- YTh₂GeSi₄ (Amm2, orthorhombic), (010) face: RPBE NH adsorption energy (RPBE) -0.33 eV, NH₂ adsorption energy (RPBE) -1.11 eV, DFT-RPBE adsorption energy of NH relative to that of NH₂ 0.78 eV
- ThTcGaH2 (Cmcm), (112) surface: RPBE NH adsorption energy (RPBE) -0.35 eV, NH₂ adsorption energy (RPBE) -0.74 eV, DFT-RPBE adsorption energy of NH relative to that of NH₂ 0.38 eV
- Cr23C6-type Fe₂₃B₆, (111) face: RPBE NH adsorption energy (RPBE) -0.57 eV, NH₂ adsorption energy (RPBE) -0.54 eV, DFT-RPBE adsorption energy of NH relative to that of NH₂ -0.03 eV